First-principles data

| compound | case | theory | remark | result |
|---|---|---|---|---|
| bare W(110) | reaction H2O → OH* + H* (dissociative adsorption), 1.13 nm² cell | r²SCAN+rVV10 | - | TS bond length of the H–O bond that is cleaved 1.17 Å; lower bound on the magnitude of the imaginary frequency at the transition state 1141 1/cm |
| amorphous SiO2 with 4.1 OH per 100 Å² of surface | reaction C4H10O3P* + H* → BuPO3H2 at a full inhibitor layer of butylphosphonic acid (bound by BuPO3H2 + OH* → PC4H10O3* + H2O; 3.4 per nm²), slab cell with a surface area of 1.45 nm² | r²SCAN+rVV10 | one patch of a glass that a learned potential made; the slab has a lower form | H–O separation at the saddle point for the bond that forms 1.01 Å; O–Si separation at the saddle point for the bond that forms 2.12 Å; dTS(O–H) of the bond cleaved in the reaction 1.64 Å; dTS(O–Si) of the bond cleaved in the reaction 1.74 Å; lower bound on ν_imag of the transition state 209 1/cm; zero-point energy correction to the activation energy -0.03 eV |
| hydroxylated MgO (111) surface carrying 13.1 bridging OH per square nanometre | reaction OH* + MeSO3H → O3SMe* + H2O (surface group's replacement), lateral cell area of 0.91 nm² | r²SCAN+rVV10 | the saddle covers only a later part of the step; the saddle may be that of another motion | R(H-O) in the transition-state geometry, new bond 0.97 Å; R(Mg-O) in the transition-state geometry, new bond 3.86 Å; TS bond length of the O–H bond that is cleaved 2.04 Å; TS bond length r(Mg–O), shortest of 3 bonds broken in the reaction 3.47 Å; TS bond length r(Mg–O), longest of 3 bonds broken in the reaction 4.45 Å; lower bound on the magnitude of the imaginary frequency at the transition state 32 1/cm |
| amorphous HfO2 with 6.7 OH per 100 Å² of surface | reaction aniline → aniline* (which only swaps a proton with the surface), slab cell with a surface area of 1.19 nm² | r²SCAN+rVV10 | one patch of a glass that a learned potential made; the saddle may be that of another motion | H–O separation at the saddle point for the bond that forms 0.97 Å; N–Hf separation at the saddle point for the bond that forms 2.24 Å; dTS(N–H) of the bond cleaved in the reaction 2.53 Å; lower bound on ν_imag of the transition state 397 1/cm |
| amorphous Si3N4 with surface densities of 4.3 NH2 and 4.3 NH per nm² | reaction C5HF6O2* + H* → Hhfac at a full inhibitor layer of hexafluoroacetylacetone (enol) (bound by Hhfac + NH2* → C5HO2F6* + NH3; 1.7 per nm²), slab cell with a surface area of 1.16 nm² | r²SCAN+rVV10 | one patch of a glass that a learned potential made; the slab has a lower form | H–O separation at the saddle point for the bond that forms 0.99 Å; N–Si separation at the saddle point for the bond that forms 1.88 Å; dTS(N–H) of the bond cleaved in the reaction 2.04 Å; dTS(O–Si) of the bond cleaved in the reaction 3.31 Å; lower bound on ν_imag of the transition state 131 1/cm; zero-point energy correction to the activation energy -0.06 eV |
| clean (111) surface of Rh | reaction OMe* + H* → MeOH (ligand's removal by adsorbed hydrogen; following MeOH → OMe* + H*), lateral cell area of 0.99 nm² | r²SCAN+rVV10 | r2SCAN+rVV10's magnetism here may be an artefact | R(H-O) in the transition-state geometry, new bond 1.53 Å; TS bond length r(H–Rh), shortest of 3 bonds broken in the reaction 1.69 Å; TS bond length r(H–Rh), longest of 3 bonds broken in the reaction 2.54 Å; TS bond length r(O–Rh), shortest of 3 bonds broken in the reaction 2.05 Å; TS bond length r(O–Rh), longest of 3 bonds broken in the reaction 3.67 Å; lower bound on the magnitude of the imaginary frequency at the transition state 646 1/cm |
| hydroxylated monoclinic ZrO2(-111) with 4.5 bridging OH nm⁻² | reaction O-H* + RuO4 → O-RuO3(OH)*, slab cell with a surface area of 1.33 nm² | r²SCAN+rVV10 | - | H–O separation at the saddle point for the bond that forms 1.16 Å; Ru–O separation at the saddle point for the bond that forms 2.19 Å; dTS(O–H) of the bond cleaved in the reaction 1.28 Å; lower bound on ν_imag of the transition state 1261 1/cm; zero-point energy correction to the transition-state energy relative to the separated reactants -0.08 eV |
| amorphous Al2O3 with 7.2 OH per 100 Å² of surface | reaction O-H* + RuO4 → O-RuO3(OH)*, slab cell with a surface area of 1.11 nm² | r²SCAN+rVV10 | one patch of a glass that a learned potential made; other bonds change too; the slab has a lower form | H–O separation at the saddle point for the bond that forms 1.16 Å; Ru–O separation at the saddle point for the bond that forms 2.06 Å; dTS(O–H) of the bond cleaved in the reaction 1.27 Å; lower bound on ν_imag of the transition state 1274 1/cm |
| non-crystalline RuO2 skin on Ru(0001) carrying 3.8 OH groups per nm² (native oxide of ruthenium, modelled) | reaction O-H* + RuO4 → O* and (RuO4·H)*, slab cell with a surface area of 1.57 nm² | r²SCAN+rVV10 | one patch of a glass that a learned potential made; other bonds change too | H–O separation at the saddle point for the bond that forms 1.22 Å; dTS(O–H) of the bond cleaved in the reaction 1.22 Å; lower bound on ν_imag of the transition state 1142 1/cm |
| Co native oxide surface model: wurtzite CoO(0001), 5.7 OH/nm², all bridging | reaction Hacac → acac* + H* (by O-H scission; Hacac = acetylacetone (enol)), slab cell with a surface area of 1.40 nm² | r²SCAN+rVV10 | the saddle may be that of another motion | H–O separation at the saddle point for the bond that forms 0.97 Å; O–Co separation at the saddle point for the bond that forms 2.13 Å; dTS(O–H) of the bond cleaved in the reaction 1.97 Å; lower bound on ν_imag of the transition state 105 1/cm |
| a-WO3 with 4.1 OH/nm² (W native oxide model) | reaction O-H* + MoO2Cl2 → O-MoOCl2(OH)*, slab cell with a surface area of 1.46 nm² | r²SCAN+rVV10 | one patch of a glass that a learned potential made | H–O separation at the saddle point for the bond that forms 1.14 Å; Mo–O separation at the saddle point for the bond that forms 3.12 Å; dTS(O–H) of the bond cleaved in the reaction 1.27 Å; lower bound on ν_imag of the transition state 498 1/cm |
| hydroxylated bixbyite Y2O3(111) (3.1 bridging OH nm⁻²) | reaction OH* + MeSO3H → O3SMe* + H2O (surface group's replacement), lateral cell area of 1.94 nm² | r²SCAN+rVV10 | the saddle covers only a later part of the step; the saddle may be that of another motion | R(H-O) in the transition-state geometry, new bond 0.99 Å; R(Y-O) in the transition-state geometry, new bond 4.46 Å; TS bond length of the O–H bond that is cleaved 1.67 Å; TS bond length r(Y–O), shortest of 3 bonds broken in the reaction 2.46 Å; TS bond length r(Y–O), longest of 3 bonds broken in the reaction 4.29 Å; lower bound on the magnitude of the imaginary frequency at the transition state 52 1/cm |